First-principles data

Q: What does r²SCAN+rVV10 give for C12H8Eu2N4O14 [C2/c, No. 15]?
A: The mean Bader atomic volume of europium is 14.7 Å^3, the mean Bader atomic volume of carbon is 7.1 Å^3, the mean Bader atomic volume of oxygen is 16.1 Å^3, the mean Bader atomic volume of nitrogen is 14.5 Å^3 and the mean Bader atomic volume of hydrogen is 3.0 Å^3.

Task: estimate the r²SCAN result for Cr2BiAgO8 [I-4, No. 82].
Answer: mean Bader atomic volume of silver 16.2 Å^3, mean Bader atomic volume of bismuth 16.3 Å^3, mean Bader atomic volume of chromium 6.8 Å^3 and mean Bader atomic volume of oxygen 12.9 Å^3

Q: What does r²SCAN give for In4Ba [C2/m, No. 12]?
A: The mean Bader atomic volume of barium is 28.7 Å^3 and the mean Bader atomic volume of indium is 30.1 Å^3.

Q: What does r²SCAN give for Zn3Cu9Ca2 [C222, No. 21]?
A: The mean Bader atomic volume of calcium is 12.3 Å^3, the mean Bader atomic volume of copper is 15.0 Å^3 and the mean Bader atomic volume of zinc is 13.9 Å^3.

Q: What does r²SCAN give for Ga6Ho [P4/nbm, No. 125]?
A: The mean Bader atomic volume of holmium is 17.6 Å^3 and the mean Bader atomic volume of gallium is 18.8 Å^3.

Task: estimate the r²SCAN result for Y4N2S3 [C2/m].
Answer: mean Bader atomic volume of yttrium 14.6 Å^3, mean Bader atomic volume of nitrogen 19.4 Å^3 and mean Bader atomic volume of sulfur 31.3 Å^3

Task: estimate the r²SCAN result for Nb4Ta5Ti [C2/m, No. 12].
Answer: mean Bader atomic volume of titanium 11.4 Å^3, mean Bader atomic volume of tantalum 19.3 Å^3 and mean Bader atomic volume of niobium 17.8 Å^3

Task: estimate the r²SCAN+U result for MnBi2Ba3O9 [P-3m1, No. 164].
Answer: mean Bader atomic volume of barium 22.6 Å^3, mean Bader atomic volume of bismuth 13.2 Å^3, mean Bader atomic volume of manganese 7.5 Å^3 and mean Bader atomic volume of oxygen 13.5 Å^3

Q: What does r²SCAN give for In6ZrMg [P4/mmm, No. 123]?
A: The mean Bader atomic volume of magnesium is 7.8 Å^3, the mean Bader atomic volume of zirconium is 18.3 Å^3 and the mean Bader atomic volume of indium is 26.3 Å^3.

Task: estimate the r²SCAN result for Mg3Rb4F10 [I4/mmm, No. 139].
Answer: mean Bader atomic volume of rubidium 22.5 Å^3, mean Bader atomic volume of magnesium 4.6 Å^3 and mean Bader atomic volume of fluorine 14.3 Å^3

Q: What does r²SCAN give for Mn3CaGe2 [P63/mmc, No. 194]?
A: The mean Bader atomic volume of calcium is 14.6 Å^3, the mean Bader atomic volume of manganese is 14.7 Å^3 and the mean Bader atomic volume of germanium is 26.5 Å^3.

Q: What does r²SCAN give for AgGaAl6 [P4/mmm]?
A: The mean Bader atomic volume of silver is 20.8 Å^3, the mean Bader atomic volume of gallium is 19.0 Å^3 and the mean Bader atomic volume of aluminum is 15.8 Å^3.

Q: What does r²SCAN give for L12 Zn3Ti?
A: The mean Bader atomic volume of titanium is 11.1 Å^3 and the mean Bader atomic volume of zinc is 15.7 Å^3.

Q: What does r²SCAN give for foordite tin niobate?
A: The mean Bader atomic volume of tin is 20.4 Å^3, the mean Bader atomic volume of niobium is 9.2 Å^3 and the mean Bader atomic volume of oxygen is 13.1 Å^3.

Q: What does r²SCAN give for Au4AgBa8 [C2/m, No. 12]?
A: The mean Bader atomic volume of barium is 39.7 Å^3, the mean Bader atomic volume of silver is 58.7 Å^3 and the mean Bader atomic volume of gold is 43.7 Å^3.

Task: estimate the r²SCAN result for Zn6PdRh [P4/mmm, No. 123].
Answer: mean Bader atomic volume of rhodium 17.5 Å^3, mean Bader atomic volume of palladium 17.4 Å^3 and mean Bader atomic volume of zinc 12.4 Å^3

Task: estimate the r²SCAN result for MnCrV2 [F-43m, No. 216].
Answer: mean Bader atomic volume of vanadium 11.8 Å^3, mean Bader atomic volume of chromium 13.4 Å^3 and mean Bader atomic volume of manganese 14.7 Å^3

Q: What does r²SCAN+rVV10 give for Hf2Te3 [R-3, No. 148]?
A: The mean Bader atomic volume of hafnium is 15.6 Å^3 and the mean Bader atomic volume of tellurium is 35.6 Å^3.

Task: estimate the r²SCAN+rVV10 result for Cs2Rb3KBr6 [C2/m].
Answer: mean Bader atomic volume of cesium 39.8 Å^3, mean Bader atomic volume of rubidium 29.9 Å^3, mean Bader atomic volume of potassium 24.0 Å^3 and mean Bader atomic volume of bromine 49.0 Å^3

Q: What does r²SCAN give for Al2AuPd3 [P21/m, No. 11]?
A: The mean Bader atomic volume of palladium is 18.6 Å^3, the mean Bader atomic volume of gold is 20.6 Å^3 and the mean Bader atomic volume of aluminum is 6.2 Å^3.

Q: What does r²SCAN+rVV10 give for BaAgAsS3 [C2/m]?
A: The mean Bader atomic volume of silver is 20.8 Å^3, the mean Bader atomic volume of barium is 26.9 Å^3, the mean Bader atomic volume of arsenic is 20.2 Å^3 and the mean Bader atomic volume of sulfur is 27.1 Å^3.

Q: What does r²SCAN give for SnVNb6 [Pm-3, No. 200]?
A: The mean Bader atomic volume of niobium is 17.8 Å^3, the mean Bader atomic volume of vanadium is 14.2 Å^3 and the mean Bader atomic volume of tin is 22.5 Å^3.

Q: What does r²SCAN give for ScCuSrS3 [P21/m, No. 11]?
A: The mean Bader atomic volume of strontium is 18.5 Å^3, the mean Bader atomic volume of copper is 12.3 Å^3, the mean Bader atomic volume of scandium is 10.1 Å^3 and the mean Bader atomic volume of sulfur is 28.0 Å^3.

Task: estimate the r²SCAN result for InPdMg2 [P63/mmc, No. 194].
Answer: mean Bader atomic volume of magnesium 7.5 Å^3, mean Bader atomic volume of palladium 36.6 Å^3 and mean Bader atomic volume of indium 27.7 Å^3

Q: What does r²SCAN give for dibarium trisilicate [P21, No. 4]?
A: The mean Bader atomic volume of barium is 25.6 Å^3, the mean Bader atomic volume of silicon is 2.8 Å^3 and the mean Bader atomic volume of oxygen is 17.9 Å^3.

Q: What does r²SCAN give for Er3CoGaS7 [P63]?
A: The mean Bader atomic volume of erbium is 14.8 Å^3, the mean Bader atomic volume of cobalt is 10.4 Å^3, the mean Bader atomic volume of gallium is 11.3 Å^3 and the mean Bader atomic volume of sulfur is 24.8 Å^3.

Task: estimate the r²SCAN result for Zn3Au2Hf [P6/mmm, No. 191].
Answer: mean Bader atomic volume of hafnium 16.5 Å^3, mean Bader atomic volume of gold 20.7 Å^3 and mean Bader atomic volume of zinc 14.0 Å^3

Task: estimate the r²SCAN result for Rh5Mg2Si2As [P4/mbm, No. 127].
Answer: mean Bader atomic volume of magnesium 5.7 Å^3, mean Bader atomic volume of rhodium 19.6 Å^3, mean Bader atomic volume of silicon 10.5 Å^3 and mean Bader atomic volume of arsenic 16.5 Å^3

Task: estimate the r²SCAN+U result for TlCoCrF6 [Cm].
Answer: mean Bader atomic volume of thallium 34.0 Å^3, mean Bader atomic volume of cobalt 9.1 Å^3, mean Bader atomic volume of chromium 7.4 Å^3 and mean Bader atomic volume of fluorine 14.3 Å^3

Q: What does r²SCAN+rVV10 give for RuNaCl6 [R-3m, No. 166]?
A: The mean Bader atomic volume of sodium is 11.0 Å^3, the mean Bader atomic volume of ruthenium is 11.8 Å^3 and the mean Bader atomic volume of chlorine is 33.0 Å^3.

Task: estimate the r²SCAN+U result for Rb2TlMn2F7 [I4/mmm].
Answer: mean Bader atomic volume of rubidium 25.3 Å^3, mean Bader atomic volume of thallium 25.8 Å^3, mean Bader atomic volume of manganese 9.6 Å^3 and mean Bader atomic volume of fluorine 14.8 Å^3

Task: estimate the r²SCAN result for MnP-type platinum monogermanide.
Answer: mean Bader atomic volume of platinum 19.1 Å^3 and mean Bader atomic volume of germanium 13.7 Å^3